Simulation summary

* h-boron nitride, Al-for-B substitution paired with a missing N atom, at the measured lattice, charge 0, spin 1/2, about C2 symmetry, nucleus: N with 3 B at 1.43 to 1.47 Å, 1.43 Å from the atom with the most spin, mean of 2 alike: DD-PBE0 on HSE06 geometries isotropic ¹⁴N hyperfine coupling a 15.9 MHz, axial ¹⁴N hyperfine coupling b (A∥ = a + 2b) 2.31 MHz, quadrupole coupling eQVzz/h of ¹⁴N -0.27 MHz, net spin on the atom (in its Voronoi cell) 0.030 electrons
* wurtzite aluminum nitride, Zr-for-Al substitution paired with a missing Al atom, charge +1, spin 3/2, about Cs symmetry, nucleus: N with 2 Al at 1.84 to 1.85 Å and 1 Zr at 1.96 Å, 3.27 Å from the atom with the most spin: PBEsol on HSE06 geometries (remark: the ground state is unsure) isotropic ¹⁴N hyperfine coupling a 5.35 MHz, axial ¹⁴N hyperfine coupling b (A∥ = a + 2b) 3.45 MHz, net spin on the atom (in its Voronoi cell) 0.240 electrons
* wurtzite GaN (P63mc), Nb on Ga's site, charge 0, spin 1, about C3v symmetry, nucleus: N with 4 Ga at 1.94 to 1.96 Å, 5.07 Å from the atom with the most spin, mean of 3 alike: DD-PBE0 on HSE06 geometries isotropic ¹⁴N hyperfine coupling a 1.18 MHz, axial ¹⁴N hyperfine coupling b (A∥ = a + 2b) 0.11 MHz, quadrupole coupling eQVzz/h of ¹⁴N -0.04 MHz, net spin on the atom (in its Voronoi cell) 0.004 electrons
* beta-Si3N4 (P63/m), B on Si's site next to Ti on Si's site, charge 0, spin 1/2, about Cs symmetry, nucleus: N with 3 Si at 1.74 to 1.75 Å, 2.82 Å from the atom with the most spin, mean of 2 alike: HSE06 isotropic ¹⁴N hyperfine coupling a 5.89 MHz, axial ¹⁴N hyperfine coupling b (A∥ = a + 2b) 4.72 MHz, quadrupole coupling eQVzz/h of ¹⁴N -1.48 MHz, field-gradient asymmetry η 0.13, net spin on the atom (in its Voronoi cell) 0.082 electrons, net s spin on the atom (in its PAW sphere) 0.003 electrons
* sinoite (disilicon dinitride oxide), P-for-Si substitution paired with a P-for-Si substitution, charge +1, spin 1/2, about C1 symmetry, nucleus: N with 1 P at 1.67 Å and 2 Si at 1.75 to 1.76 Å, 1.67 Å from the atom with the most spin: PBEsol on HSE06 geometries (remark: this charge is never the stable one) isotropic ¹⁴N hyperfine coupling a 26.9 MHz, axial ¹⁴N hyperfine coupling b (A∥ = a + 2b) 4.23 MHz, quadrupole coupling eQVzz/h of ¹⁴N -2.65 MHz, net spin on the atom (in its Voronoi cell) 0.083 electrons